MACE-MPA-0 (machine-learned potential) run on ordered KPbAs0.5Sb0.5 (P3m1, trigonal) finished: elastic constant C44 = 9.40 GPa, Poisson's ratio (Hill average) = 0.307, longitudinal speed of sound in a polycrystal = 2.395 km/s, transverse speed of sound in a polycrystal = 1.265 km/s, elastic Debye temperature = 126.3 K
DFT-PBEsol run on ZrSc3(110) slab (P4/mmm, tetragonal), 11.3 Å slab finished: surface energy = 1.33 J/m2
WC run on Ga2Au8Mg (P-1, triclinic) finished: density of states within about 0.4 eV of the Fermi level = 0.261 states/eV per atom
revTPSS run on CuSr2Ba2 (P4/mmm, tetragonal), Au_Cu defect, x_Au = 25% finished: density of states within about 0.4 eV of the Fermi level = 1.125 states/eV per atom
DFT-r2SCAN run on SnGa2Te(110) slab (I-42d, tetragonal), 8.7 Å slab finished: ionization potential = 4.61 eV
DFT-PBEsol run on Ga3Co2Mn(110) slab (P4/mmm, tetragonal), 5.9 Å slab finished: density of states within about 0.2 eV of the Fermi level = 0.795 states/eV per atom, spin polarisation near the Fermi level = -22.47 %, largest spin moment on one atom = 3.198 μB
r2SCAN+D4 run on Cu2Sr2OSeF2 (P4mm, tetragonal) finished: calculated band gap = 0.72 eV
DFT-HSE06 run on Ni9La2Sr (R-3m, rhombohedral), neutral V_Ni defect (site 2 of 3), 36-atom host supercell finished: spin polarisation near the Fermi level = 3.30 %, largest spin moment on one atom = 0.934 μB